Calculated properties

Compound & Space group & System & Functional & Phonon frequency below which 50% of the heat is carried [1/cm] & Phonon frequency below which 90% of the heat is carried [1/cm] \\
\hline
Cu$_{3}$Sn & P6$_{3}$/mmc, No. 194 & temperature: 300 K & r2SCAN & 51 & 147 \\
ordered Ba$_{0.5}$Ca$_{0.5}$Ga$_{2}$O$_{4}$ & Imm2, No. 44 & temperature: 300 K & r2SCAN & 49 & 225 \\
ZnAlBS$_{4}$ & I$\bar{4}$, No. 82 & temperature: 600 K & r2SCAN & 48 & 95 \\
Ba$_{2}$YInSe$_{5}$ & Cmc2$_{1}$, No. 36 & temperature: 300 K & r2SCAN+rVV10 & 36 & 92 \\
InGa3Sb4 & P-43m & at 600 K & r2SCAN+rVV10 & 36 & 90 \\
MnVO$_{4}$ & Imma, No. 74 & temperature: 300 K & r2SCAN+U & 106 & 295 \\
Mg$_{6}$HfO$_{8}$ & Fm$\bar{3}$m, No. 225 & temperature: 300 K & r2SCAN & 88 & 239 \\
CsGdTe$_{4}$ & P4/nbm, No. 125 & temperature: 300 K & r2SCAN+rVV10 & 28 & 68 \\
NbRhGe & F-43m & at 300 K & r2SCAN & 103 & 182 \\
TaRhGe & F$\bar{4}$3m, No. 216 & temperature: 300 K & r2SCAN & 75 & 156 \\
Co2FeGa & Fm-3m & at 600 K & r2SCAN & 154 & 242 \\
Ba4Zr3O10 & I4/mmm & at 300 K & r2SCAN & 102 & 305 \\
CsVF$_{4}$ & P2/c, No. 13 & temperature: 300 K & r2SCAN+U & 119 & 386 \\
Zr$_{2}$FePdBi$_{2}$ & I$\bar{4}$2d, No. 122 & temperature: 600 K & r2SCAN & 47 & 99 \\
Pb$_{2}$CdI$_{6}$ & P$\bar{3}$1m, No. 162 & temperature: 300 K & r2SCAN+rVV10 & 18 & 42 \\
K$_{3}$B$_{6}$O$_{10}$Br & R3m, No. 160 & temperature: 300 K & r2SCAN & 65 & 448 \\
perovskite dysprosium chromite & - & temperature: 300 K & r2SCAN+U & 65 & 238 \\
scheelite-type calcium molybdate & I4$_{1}$/a, No. 88 & temperature: 300 K & r2SCAN & 70 & 285 \\
arsenic triselenide & C2/m, No. 12 & temperature: 300 K & r2SCAN+rVV10 & 34 & 101 \\
indium(III) telluride & Imm2, No. 44 & temperature: 300 K & r2SCAN+rVV10 & 32 & 58 \\
ErMoO4F & P21/c & at 600 K & r2SCAN & 48 & 761 \\
fergusonite terbium niobate & - & temperature: 300 K & r2SCAN & 68 & 288 \\
ordered In$_{0.75}$Al$_{0.25}$P & P$\bar{4}$3m, No. 215 & temperature: 600 K & r2SCAN & 49 & 76 \\
Sr$_{3}$Cu$_{2}$O$_{5}$ & Immm, No. 71 & temperature: 600 K & r2SCAN & 78 & 240 \\